Simulation summary

With PET-OMat-S (machine-learned potential), we obtain for Ta3VPd4 (space group I4mm) a bulk modulus of 189 GPa. With DFT-PBEsol, we obtain for MnRuFeGa (space group R3m, no. 160) a density of states within about 0.4 eV of the Fermi level of 0.621 states/eV per atom and a largest spin moment on one atom of 2.402 μB. Calculations on a neutral Ga vacancy (7-fold site) in Sr3Ag2Ga7 (space group C2/m) (36-atom cell) with TM yield a density of states within about 0.4 eV of the Fermi level of 0.410 states/eV per atom. Calculations on the Ti_Lu defect in LuO2 (space group C2/m, no. 12) (1 in 8) with DFT-r2SCAN yield a substitution energy of 2.43 eV. With rev-vdW-DF2, we obtain for the neutral Li_i defect in ZrPt3S2Se6 (space group P3m1, no. 156) (36-atom cell) a density of states within about 0.4 eV of the Fermi level of 0.282 states/eV per atom. Calculations on the neutral Va_Ni defect (site 3 of 3) in NbNi7 (space group P-6m2, no. 187) (24-atom cell, Nb-rich) with DFT-r2SCAN yield a formation energy of 1.45 eV. Calculations on the neutral Li_i defect in In3Al3P5Sb (space group Cm, no. 8) (36-atom cell) with DFT-r2SCAN yield a largest shift of a host atom of 0.209 Å. Calculations on the In_Al defect in Cu2Sb-type MnAlGe (1 in 8) with DFT-HSE06 (remark: doubtful) yield a substitution energy of 0.44 eV. Calculations on the neutral O_i defect in B5PAs2Sb2 (space group Imm2, no. 44) (50-atom cell, from the pure elements) with r²SCAN+D3(BJ) yield a formation energy of -1.72 eV. Calculations on VMo6 (0001) (space group R-3m, no. 166) (12.6 Å film) with DFT-r2SCAN yield a surface energy of 3.26 J/m². With r²SCAN+D3(BJ), we obtain for the P_S defect (site 6 of 10) in ZrTi2Sn2S10 (space group P3m1, no. 156) (1 in 30) (remark: doubtful) a net spin moment of the cell of 1 μB and a largest spin moment on one atom of 0.288 μB. With DFT-r2SCAN, we obtain for a neutral Mn interstitial in Na2CdMnCl6 (space group R3) (30-atom cell) a largest shift of a host atom of 0.871 Å. With rMS-RPBEl, we obtain for the neutral Va_Nb defect (site 3 of 3) in Nb10Si6C (space group P-31m, no. 162) (34-atom cell, from the pure elements) (remark: doubtful: it includes the strain energy of another functional's geometry) a formation energy of 3.88 eV. Calculations on the (100) surface of In8Al (space group I4/mmm) (10.1 Å film) with DFT-HSE06 yield a work function of 3.80 eV. Calculations on Mo substituting for Ti in C49 TiSi2 (space group Cmcm) (25% Mo) with DFT-PBEsol yield a density of states within about 0.4 eV of the Fermi level of 0.413 states/eV per atom. Calculations on the neutral Va_Mo defect (next to 2 Mo, 2 Nb and 4 Ti) in Ti2NbMo5 (space group I4/mmm, no. 139) (32-atom cell) with AM05 yield a density of states within about 0.4 eV of the Fermi level of 1.040 states/eV per atom. With DFT-r2SCAN, we obtain for a neutral Te-on-Sb antisite in Y8SnSb3Te4 (space group R-3m) (32-atom cell) a mean outward shift of the defect site's first shell of neighbours of 0.048 Å and a largest shift of a host atom of 0.052 Å. With rVV10, we obtain for the Se_Cl defect in CrFCl2 (space group Immm, no. 71) (1 in 16) a net spin moment of the cell of 1 μB and a largest spin moment on one atom of 2.451 μB. Calculations on Ta3W5 (110) (space group P4/mmm, no. 123) (6.8 Å film) with DFT-HSE06 (remark: doubtful: it includes the strain energy of another functional's geometry) yield a surface energy of 3.53 J/m². With DFT-r2SCAN, we obtain for K2CdSnS4 (100) (space group C2, no. 5) (14.2 Å film) an ionization energy of 5.97 eV. Calculations on V5Ni (space group Cmmm, no. 65) with PET-OMat-S (machine-learned potential) yield a formation energy of -0.07 eV per atom. Calculations on the Zn_Li defect in K2LiSb (space group Cmcm, no. 63) (1 in 8) with DFT-r2SCAN yield a lattice constant a of 10.56 Å, a lattice constant b of 8.623 Å, a lattice constant c of 6.264 Å, a mean distance from the doped site to its 2 nearest neighbours of 2.583 Å and a change in volume per atom of 0.019 %. Calculations on Ni substituting for Cd in CdAs2 (space group I4122) (1 in 8) with DFT-r2SCAN yield a lattice constant a of 7.949 Å, a lattice constant c of 4.651 Å, a mean distance from the doped site to its 4 nearest neighbours of 2.383 Å and a change in volume per atom of -3.722 %. Calculations on Ti3Mo2Ni (space group P4/mmm, no. 123) with r²SCAN-L yield a density of states within about 0.4 eV of the Fermi level of 1.114 states/eV per atom.